First-principles data

formula  symmetry  method  remark  result
intermetallic NbPt$_{2}$  I4/mmm  BLYP  without LO-TO splitting  highest Γ-point phonon frequency 155 cm⁻¹
zirconium nickel germanide (Zr$_{2}$NiGe)  P2$_{1}$/m  r2SCAN+rVV10  -  formation energy per atom -0.72 eV atom⁻¹
PbGeSiN4  Imma  MS0  doubtful: it includes the strain energy of another functional's geometry  formation energy per atom 0.37 eV atom⁻¹
TiMo$_{3}$C$_{2}$Ge$_{2}$  P3m1  PBEsol  -  elastic modulus C$_{44}$ 137.6 GPa; Hill-averaged Poisson ratio 0.296; longitudinal sound velocity v$_{l}$ (polycrystalline) 6.532 km/s; transverse acoustic velocity v$_{T}$ in polycrystalline form 3.517 km/s; elastic Debye temperature θ$_{D}$ 497.1 K
Sc2Ir  I4/mmm  r2SCAN  -  lowest Γ-point phonon frequency excluding acoustic modes (imaginary reported as negative) 147.0 cm⁻¹; phonon-limited basal-plane resistivity at 300 K 52.93 μΩ-cm; ρ$_{c}$ (phonon-limited, 300 K) 22.55 μΩ-cm; conduction-electron mean free path at 300 K 4.135 nm
intermetallic Mn$_{2}$Co$_{4}$In$_{5}$Ga  I4/mmm  r2SCAN  -  density of states within about 0.4 eV of the Fermi energy 0.721 states/eV per atom; spin polarisation near the Fermi level -49.32 %; largest atomic spin magnetic moment 3.849 Bohr magnetons
Ag2Cu3  R-3m  EAM (force field)  -  lowest Γ-point phonon frequency excluding acoustic modes (imaginary reported as negative) 17.73 cm⁻¹
intermetallic Zr$_{2}$PtPd  Amm2  HSE06  without LO-TO splitting  highest Γ-point phonon frequency 190 cm⁻¹